- monoclinic C3H10BF4N [P21/m]: r2SCAN+rVV10 heat of formation -1.03 eV atom⁻¹
- monoclinic UCe2Li3Se6 [C2/m]: r2SCAN meta-GGA heat of formation -1.81 eV atom⁻¹